| crystal | symmetry | method | remark | result |
|---|---|---|---|---|
| HfCuIn2 | P4/mmm, no. 123 | r²SCAN | metallic, and in good metals electrons carry most of the heat | bulk-to-shear modulus ratio 1.86; longitudinal wave velocity 4.20 km s⁻¹; v_t 2.35 km s⁻¹; average speed of sound 2.62 km s⁻¹; Debye temperature 292 K; theoretical minimum κ_L 0.69 W/(m K) |
| Ti6TaRu5 | Immm, no. 71 | r²SCAN | - | Ti–Ru nearest-neighbor distance 2.64 Å; Ti–Ta nearest-neighbor distance 2.71 Å |
| Y2InGe2 | P4/mbm, no. 127 | r²SCAN | - | shear elastic modulus 35.6 GPa; Young modulus 92.1 GPa; Poisson's ratio 0.29; calculated density 6.38 g/cm3; bulk modulus under hydrostatic loading 73.8 GPa; A^U 0.65 |
| vivianite-type Co3(PO4)2·8H2O | - | r2SCAN+U+rVV10 | - | elastic stiffness C11 108 GPa; elastic stiffness C12 23.1 GPa; elastic stiffness C13 55.8 GPa; elastic stiffness C22 64.2 GPa; elastic stiffness C23 30.8 GPa; elastic stiffness C33 129 GPa |
| AgCuGaF6 | C2/c | r2SCAN+U | - | Ga 4p orbital occupancy per atom 0.5; centre of gravity of the occupied Ga 4p states with respect to the top of the valence band -5.73 eV; F 2p orbital occupancy per atom 5.6; centre of gravity of the occupied F 2p states with respect to the top of the valence band -4.49 eV |
| CaLaCoO4 | I4mm, no. 107 | r2SCAN+U shifted to the HSE06 gap | - | energy at which direct absorption first reaches 1 per micrometre 3.17 eV; computed absorption onset relative to the band gap 0.40 eV; energy at which direct absorption first reaches 10 per micrometre 3.47 eV; direct absorption coefficient at 589 nm 0.00 per μm; ideal solar conversion efficiency of a 0.5 micron thick PV cell without phonon-assisted absorption 2.7 % |
| La2Cu7Ga3 | P2/m, no. 10 | r²SCAN | - | R at λ = 450 nm 51 %; R at λ = 550 nm 54 %; R at λ = 633 nm 59 %; R at λ = 650 nm 61 % |
| CsAgCl3 | I4/mmm, no. 139 | r2SCAN+rVV10 | - | ρ × λ (worst axis) 105 ×10⁻¹⁶ Ω m² |
| Hf4GaN2 | Cmcm, no. 63 | r²SCAN | - | mean Bader charge on hafnium atoms 1.44 e; mean Bader charge on gallium atoms -1.74 e; mean Bader charge on nitrogen atoms -2.01 e |
| Sc3SnSe2 | Immm, no. 71 | r²SCAN | - | mean atomic volume 22.2 Å^3/atom |
| Sc2Rh3Al | P4/mmm, no. 123 | r²SCAN | - | heat of formation -1.08 eV atom⁻¹ |
| Ca3(AsO4)2 | R-3m, no. 166 | r2SCAN shifted to the HSE06 gap | - | energy at which direct absorption first reaches 1 per micrometre 6.51 eV; computed absorption onset relative to the band gap 0.37 eV; energy at which direct absorption first reaches 10 per micrometre 7.00 eV; direct absorption coefficient at 589 nm 0.00 per μm; ideal solar conversion efficiency of a 0.5 micron thick PV cell without phonon-assisted absorption 0.0 % |
| KLiI2 | Cmcm | r2SCAN+rVV10 | - | Li–I nearest-neighbor distance 2.73 Å; K–I nearest-neighbor distance 3.50 Å |
| NaPuMo2O8 | I-4 | r²SCAN | - | electron effective mass m* 8.10 m0 |
| YSc2SnB | P4/mmm | r²SCAN | - | absorption cross section per unit volume of a small sphere in water from 400 to 700 nm 11 μm²/μm³; absorption cross section per unit volume of a small sphere in water from 700 to 1350 nm 4.2 μm²/μm³ |
| Pb6PoS5 | C2/m, no. 12 | r2SCAN+rVV10 | - | heat of formation -0.58 eV atom⁻¹ |
| W4Mo | I4/m | r²SCAN | - | elastic stiffness C16 -15.4 GPa |
| NbPd2 | I4/mmm, no. 139 | r²SCAN | - | plasma energy 4.35 eV; RMS Fermi velocity 4.53 ×10⁵ m/s; ρλ 12.9 ×10⁻¹⁶ Ω m²; minimum plasma frequency 4.23 eV; maximum plasma frequency 4.60 eV; ρλ product along the best axis 11.0 ×10⁻¹⁶ Ω m² |
| Tl2ThI2Br4 | C2/m | r2SCAN+rVV10 | - | electric field gradient (EFG) V_zz at iodine nuclei 5.23 ×10²¹ V/m²; asymmetry parameter of the electric field gradient at I 0.34; absolute value of eQV_zz/h at the iodine nucleus 87.0 MHz; highest I NQR frequency 25.5 MHz; electric field gradient (EFG) V_zz at bromine nuclei 2.38 ×10²¹ V/m²; asymmetry parameter of the electric field gradient at Br 0.57 |
| Gd5Ir2 | C2/c, no. 15 | r²SCAN | - | mean atomic volume 27.0 Å^3/atom |
| BaN2F | Pmmn, no. 59 | r²SCAN | - | Ba 5d projected DOS at the Fermi level (states/eV per Ba atom) 0.020; N 2p projected DOS at the Fermi level (states/eV per N atom) 0.082; F 2p projected DOS at the Fermi level (states/eV per F atom) 0.001 |
| HfFe4In | F-43m | r²SCAN | - | magnetization M 1.46 μB/atom |
| Y6C2O2N | C2/m, no. 12 | r²SCAN | - | elastic stiffness C11 255 GPa; elastic stiffness C12 63.5 GPa; elastic stiffness C13 61.5 GPa; elastic stiffness C22 248 GPa; elastic stiffness C23 55.1 GPa; elastic stiffness C33 228 GPa |
| Sr2InBiAs | P2_1/m, no. 11 | r2SCAN+rVV10 | - | absolute value of eQV_zz/h at the bismuth nucleus 825 MHz; highest Bi NQR frequency 133 MHz; electric field gradient (EFG) V_zz at arsenic nuclei 13.3 ×10²¹ V/m²; asymmetry parameter of the electric field gradient at As 0.16; absolute value of eQV_zz/h at the arsenic nucleus 100 MHz; highest As NQR frequency 50.3 MHz |
| Hf3Rh2PdAl3 | P-62m, no. 189 | r²SCAN | - | Pd–Al nearest-neighbor distance 2.54 Å; Rh–Al nearest-neighbor distance 2.70 Å; Hf–Rh nearest-neighbor distance 2.77 Å |
| Cs2B12Cl12 | R-3, no. 148 | r²SCAN | - | elastic stiffness C11 13.4 GPa; elastic stiffness C12 6.5 GPa; elastic stiffness C13 3.9 GPa; elastic stiffness C33 8.2 GPa; elastic stiffness C44 3.3 GPa; elastic stiffness C14 -0.9 GPa |
| Sc3RuPt2 | P4/mmm | r²SCAN | - | mean Bader charge on scandium atoms 1.61 e; mean Bader charge on ruthenium atoms -1.53 e; mean Bader charge on platinum atoms -1.65 e |
| La6MgGa | I4/mmm | r²SCAN | - | shear elastic modulus 17.3 GPa; Young modulus 43.8 GPa; Poisson's ratio 0.26; calculated density 5.69 g/cm3; bulk modulus under hydrostatic loading 30.9 GPa; A^U 2.9 |
| KAu2SbS4 | I222, no. 23 | r2SCAN+rVV10 | - | mean atomic volume 26.7 Å^3/atom |
| TlMnAs3S6 | P31c, no. 159 | r2SCAN shifted to the HSE06 gap | - | n(0) 2.55; ε_inf 6.51; real part of the complex refractive index at 589 nm 2.77; Δn(λ → ∞) 0.248; refractive-index anisotropy at 589 nm 0.368; energy at which direct absorption first reaches 1 per micrometre 2.55 eV |
| InSe | C2/m, no. 12 | r2SCAN+rVV10 | - | average atomic basin volume of indium from Bader analysis 24.4 Å3; average atomic basin volume of selenium from Bader analysis 34.7 Å3 |
| KCm2NbO6 | C2/m, no. 12 | r²SCAN | - | mean Bader charge on potassium atoms 0.83 e; average QTAIM charge on Cm 2.14 e; mean Bader charge on niobium atoms 2.71 e; mean Bader charge on oxygen atoms -1.30 e |